First-principles data

The (10-10) surface of Nb2V3Fe (space group P63/mmc) (12.9 Å film) was studied in HSE06 (remark: doubtful: it includes the strain energy of another functional's geometry), where its E_surf equals 3.03 J/m2.

Within r2SCAN, the GaBa2Se (001) surface (space group Cmcm, no. 63) (thickness t = 9.0 Å) is found to have an E_surf of 0.60 J/m2.

Within PET-MAD-S 1.6 (machine-learned potential), the AlGa2N2P (100) surface (space group Imm2, no. 44) (thickness t = 5.1 Å) is found to have an E_surf of 1.23 J/m2.

Within r2SCAN+rVV10, the Sn2PtLa2 (010) surface (space group C2/m, no. 12) (thickness t = 7.0 Å) (remark: doubtful: it includes the strain energy of another functional's geometry) is found to have an E_surf of 1.34 J/m2.

The (110) surface of NbRuCu (space group I4mm) (4.6 Å film) was studied in r2SCAN, where its E_surf equals 2.11 J/m2.

the AlRbSbH (11-20) surface (space group R3m, no. 160) (thickness t = 13.1 Å) was studied in PBEsol, where its E_surf equals 0.38 J/m2.

the CuHfSc (100) surface (space group P4/nmm, no. 129) (thickness t = 4.7 Å) was studied in PET-MAD-S 1.6 (machine-learned potential), where its E_surf equals 1.90 J/m2.

the ZnAg4 (100) surface (space group C2/m, no. 12) (thickness t = 9.5 Å) was studied in HSE06 (remark: doubtful: it includes the strain energy of another functional's geometry), where its E_surf equals 0.95 J/m2.

the ZnBeTe2 (110) surface (space group I-42d, no. 122) (thickness t = 4.1 Å) was studied in PBEsol, where its E_surf equals 0.34 J/m2.

the cobalt distannide (100) surface (space group I4/mcm, no. 140) (thickness t = 9.4 Å) was studied in LDA, where its E_surf equals 1.03 J/m2.

Within HSE06, the ordered In0.8Al0.2N (010) surface (space group Cm, no. 8) (thickness t = 3.4 Å) is found to have an E_surf of 1.25 J/m2.

The (001) surface of Ta5NbMo6 (space group Immm) (20.3 Å film) was studied in PBEsol, where its E_surf equals 2.99 J/m2.

the ordered Hf1.5Zr0.5CN (010) surface (space group C2/m, no. 12) (thickness t = 8.1 Å) was studied in r2SCAN, where its E_surf equals 3.33 J/m2.

Within PET-OMat-S+D3(BJ) (machine-learned potential), the (010) surface of MgCu2SiSSe3 (space group Cm) (7.9 Å film) is found to have an E_surf of 0.77 J/m2.

the Ti2CoSe4 (110) surface (space group C2/m, no. 12) (thickness t = 10.0 Å) was studied in r2SCAN (remark: doubtful), where its E_surf equals 0.62 J/m2.

the Al3PdCa2 (10-10) surface (space group P63/mmc, no. 194) (thickness t = 14.5 Å) was studied in PET-OMAD-S (machine-learned potential), where its E_surf equals 0.86 J/m2.

Within PET-MAD-S 1.6 (machine-learned potential), the GaAu (110) surface (space group Pnma, no. 62) (thickness t = 6.2 Å) is found to have an E_surf of 0.82 J/m2.

Within HSE06, the (100) surface of In2Ga2AlAs5 (space group I-4m2) (8.2 Å film) is found to have an E_surf of 0.62 J/m2.

Within HSE06, the AlWO4 (110) surface (space group C2/m, no. 12) (thickness t = 9.7 Å) is found to have an E_surf of 1.49 J/m2.

The (110) surface of KSrBr3 (space group Cmcm) (12.6 Å film) was studied in r2SCAN+rVV10, where its E_surf equals 0.40 J/m2.

Within HSE06, the (0001) surface of Au7Ag2 (space group P-31m) (14.2 Å film) (remark: doubtful: it includes the strain energy of another functional's geometry) is found to have an E_surf of 0.74 J/m2.

the Pb2MgS2Se (10-10) surface (space group P-3m1, no. 164) (thickness t = 14.0 Å) was studied in SevenNet-l3i5 (machine-learned potential), where its E_surf equals 0.30 J/m2.

the Y6AsSb5 (010) surface (space group C2/m, no. 12) (thickness t = 6.4 Å) was studied in MACE-MPA-0 (machine-learned potential), where its E_surf equals 1.03 J/m2.

Within r2SCAN, the Ta2La3N6 (101) surface (space group I4/mmm, no. 139) (thickness t = 11.9 Å) is found to have an E_surf of 1.33 J/m2.

Within optB88-vdW, the (10-10) surface of Rb2AuCl (space group R-3m) (6.8 Å film) (remark: doubtful: it includes the strain energy of another functional's geometry) is found to have an E_surf of 0.38 J/m2.

Within r2SCAN, the (110) surface of MnRuCoSn (space group F-43m) (4.3 Å film) (remark: doubtful) is found to have an E_surf of 1.73 J/m2.

Within HSE06, the CdCa2AsSb (100) surface (space group Cmc21, no. 36) (thickness t = 6.6 Å) is found to have an E_surf of 0.80 J/m2.

Within LDA, the (11-20) surface of MgPb4S2Se3 (space group R3m) (8.3 Å film) (remark: doubtful: it includes the strain energy of another functional's geometry) is found to have an E_surf of 0.47 J/m2.

Within r2SCAN-L, the (100) surface of PdTe5 (space group P2/m) (20.3 Å film) (remark: doubtful: it includes the strain energy of another functional's geometry) is found to have an E_surf of 0.28 J/m2.

the Al2HfSc4 (10-11) surface (space group R-3m, no. 166) (thickness t = 4.1 Å) was studied in SOGGA (remark: doubtful: it includes the strain energy of another functional's geometry), where its E_surf equals 1.68 J/m2.

Within LDA, the (010) surface of Ag2SnSSe2 (space group Cmc21) (7.2 Å film) (remark: doubtful: it includes the strain energy of another functional's geometry) is found to have an E_surf of 0.21 J/m2.

Within r2SCAN, the RhCrHf2 (110) surface (space group P4/mmm, no. 123) (thickness t = 6.8 Å) is found to have an E_surf of 1.90 J/m2.